r2SCAN molecular dynamics gives the recoil ejection of GeF from the surface of initially bare Ge(100), with buckled dimers (p(2×2)), then modified (added F: 6.3 per nm²) (kick along the outward normal to the group GeF as a whole, which has 3 Ge-Ge bonds to the surface and whose Ge lies 1.64 Å below the highest atom, 1.28 nm² cell at 0 K, one trajectory after a recoil of 6.209 eV) a normal kinetic energy of GeF at 15.37 fs of 5.38 eV, a normal kinetic energy of GeF at 31.95 fs of 3.74 eV, a normal kinetic energy of GeF at 50.79 fs of 2.69 eV, a normal kinetic energy of GeF at 73.67 fs of 2.21 eV, a normal kinetic energy of GeF at 96.55 fs of 1.81 eV and a normal kinetic energy of GeF at 122.71 fs of 1.40 eV.